Calculated properties

Calculations on body-centered cubic Mo (110) on trigonal SiO$_{2}$ (10$\bar{1}$0) with r2SCAN+rVV10 with HSE06 band edges (remark: this method failed a lab check: a barrier's change between two metals on one substrate) yield a Schottky barrier Φ$_{n}$ of 3.46 eV and a Schottky barrier Φ$_{p}$ of 4.41 eV. When Mo on SiO2 (amorphous) is measured, the Schottky barrier for electrons is 3.4 eV (film, 300 K, photoelectric threshold, metal into oxide, internal photoemission). With r2SCAN+rVV10 with HSE06 band edges, we obtain for face-centered cubic Pt (110) on rhombohedral BaTiO$_{3}$ (11$\bar{2}$0) (remark: this method failed a lab check: a barrier's change between two metals on one substrate) a Schottky barrier Φ$_{n}$ of 1.03 eV and a Schottky barrier Φ$_{p}$ of 2.63 eV.